Simulation summary

HoCoC (P4₂/mmc, #131), (101) surface by r2SCAN → specific surface energy 1.90 J/m^2
terbium(III) arsenate (TbAsO₄) (I4₁/amd, #141), (310) surface by r2SCAN → specific surface energy 0.90 J/m^2